At the r2SCAN+rVV10 level, rhombohedral platinum diselenide (PtSe2) in R-3m shows a net magnetization of 0.00 Bohr magnetons per atom.
At the r2SCAN level, tetragonal Ni4CuZn3 in P4/mmm shows a net magnetization of 0.00 Bohr magnetons per atom.
At the SCAN level, InIr2O6 in P21/m shows a net magnetization of 0.00 Bohr magnetons per atom.
According to r2SCAN, triclinic Cd3Re(H2PO3)8·4H2O in P1 (remark: the magnetic order is undecided) has a net magnetization of 0.02 Bohr magnetons per atom.
According to r2SCAN, Li2ZnSiS4 in I-4 has a net magnetization of 0.00 Bohr magnetons per atom.
At the r2SCAN+rVV10 level, monoclinic N4S4O2 in P21/c shows a net magnetization of 0.00 Bohr magnetons per atom.
At the r2SCAN level, tetragonal ZrAl2Si in I-4m2 shows a net magnetization of 0.00 Bohr magnetons per atom.
At the r2SCAN+rVV10 level, KGeON in Pca21 shows a net magnetization of 0.00 Bohr magnetons per atom.
According to r2SCANh, orthorhombic SrCu2SiSe4 in I222 has a net magnetization of 0.00 Bohr magnetons per atom.
At the r2SCANh level, orthorhombic ordered Mg0.75Zn0.25S in Pmn21 shows a net magnetization of 0.00 Bohr magnetons per atom.
According to r2SCAN+rVV10, orthorhombic ordered InSb0.75P0.25 in Pmm2 has a net magnetization of 0.00 Bohr magnetons per atom.
According to r2SCAN+rVV10, rhombohedral CdSnF6 in R-3 has a net magnetization of 0.00 Bohr magnetons per atom.
At the rVV10 level, β-gallium(II) sulfide in P63/mmc shows a net magnetization of 0.00 Bohr magnetons per atom.
According to r2SCAN+rVV10, rhombohedral K2TiTeO6 in R3 has a net magnetization of 0.00 Bohr magnetons per atom.
At the r2SCAN level, orthorhombic La3Cu3In in Cmcm shows a net magnetization of 0.00 Bohr magnetons per atom.
According to r2SCAN, orthorhombic ordered Hf3Sn0.125Si1.875 in Imm2 has a net magnetization of 0.00 Bohr magnetons per atom.
According to r2SCAN+rVV10, orthorhombic Sc3SeS2 in Immm has a net magnetization of 0.00 Bohr magnetons per atom.
According to r2SCAN, triclinic Pb15CuZr16O48 in P1 (remark: the magnetic order is undecided) has a net magnetization of 0.01 Bohr magnetons per atom.
According to r2SCAN, monoclinic Cu2ZnSiTe3S in Cm has a net magnetization of 0.00 Bohr magnetons per atom.
At the r2SCAN level, V2O5 in Pnma shows a net magnetization of 0.00 Bohr magnetons per atom.
According to r2SCAN+rVV10, Co2VSe3 in P21/m has a net magnetization of 0.00 Bohr magnetons per atom.
At the r2SCAN+rVV10 level, Th2S3-type titanium(III) oxide in Pnma shows a net magnetization of 0.00 Bohr magnetons per atom.
At the r2SCAN+rVV10 level, orthorhombic Gd5Y3O12 in I212121 (remark: the magnetic order is undecided) shows a net magnetization of 0.35 Bohr magnetons per atom.
At the HSE06 level, rhombohedral barium fluorosilicate (BaSiF6) in R-3m shows a net magnetization of 0.00 Bohr magnetons per atom.